{"compound": "Cr3Mn3O8", "space_group": "C2/m", "system": "V substituting for Cr (site 1 of 2), 1 in 6", "method": "r²SCAN+rVV10", "remark": "not the ground state", "net spin magnetic moment per cell [Bohr magnetons]": 45, "maximum local spin moment [Bohr magnetons]": 4.134}